Simulation summary

Rb2LaNb2O7Cl (P4/mmm, No. 123) by r2SCAN → minimum coincidence cell area A_min on GaN(0001) for misfit up to 2% 88 Å²